r2SCAN on PBEsol geometries gives Ti₄₈Si₁₂C₄₀ as a non-crystalline solid (prepared by the melt-quenching technique) (remark: some light atoms bonded to each other; a learned potential made the glass) an approximate Ti contribution to the projected density of states at the Fermi level of 90 %, an approximate Si contribution to the projected density of states at the Fermi level of 2 % and an approximate C contribution to the projected density of states at the Fermi level of 7 %.
r2SCAN on PBEsol geometries gives randomly distributed substitutional Ag on Rh sites in Rh in Fm-3m, no. 225 (2.9 defects per 100 lattice sites) an approximate Rh share of the projected DOS at the Fermi level of 99 % and an approximate Ag share of the projected DOS at the Fermi level of 1 %.
r2SCAN on PBEsol geometries gives randomly distributed substitutional Ag on Al sites in CuAl₂ in I4/mcm, no. 140 (9% of Al sites, equivalent to 6.2 per 100 total lattice sites) an approximate Cu share of the projected DOS at the Fermi level of 51 %, an approximate Al share of the projected DOS at the Fermi level of 39 % and an approximate Ag share of the projected DOS at the Fermi level of 9 %.
DFT (PBEsol) gives disorder due to antisite defects in OsSi in Pm-3m, no. 221 (LRO parameter η = 0.75 (η = 1 perfectly ordered, η = 0 random), spins initialized parallel) (remark: run without spin, though such a defect may be magnetic; the lattice partly rebuilt itself on relaxing; relaxed without spin) an approximate Si share of the projected DOS at the Fermi level of 13 % and an approximate Os share of the projected DOS at the Fermi level of 87 %.
r2SCAN on PBEsol geometries predicts that Nb₃Al as a non-crystalline solid (prepared by the melt-quenching technique) (remark: not fully relaxed; a learned potential made the glass) has an approximate Nb contribution to the projected density of states at the Fermi level of 98 % and an approximate Al contribution to the projected density of states at the Fermi level of 2 %.
r2SCAN on PBEsol geometries gives randomly distributed substitutional Sb on Cu sites in Cu in Fm-3m, no. 225 (12.0 defects per 100 lattice sites) (remark: the lattice partly rebuilt itself on relaxing; a cell changed shape, which a film might not allow) an approximate Cu share of the projected DOS at the Fermi level of 89 % and an approximate Sb share of the projected DOS at the Fermi level of 11 %.
r2SCAN on PBEsol geometries gives randomly placed I atoms on W sites in W in Im-3m (3.0 per 100 lattice sites) an approximate W share of the projected DOS at the Fermi level of 98 % and an approximate I share of the projected DOS at the Fermi level of 2 %.
r2SCAN on PBEsol geometries predicts that Ta₄₅Ti₃₀N₂₅ as a non-crystalline solid (prepared by the melt-quenching technique) (remark: a learned potential made the glass) has an approximate Ta contribution to the projected density of states at the Fermi level of 55 %, an approximate Ti contribution to the projected density of states at the Fermi level of 42 % and an approximate N contribution to the projected density of states at the Fermi level of 3 %.